Computed values

Task: estimate the ωB97M-V//ωB97X-D3(BJ) result for the gas-phase dissociation PH2(NHtBu)⁺ → PH(NHtBu) + H⁺ (remark: not checked against measurements).
Answer: dissociation energy D_0 8.72 eV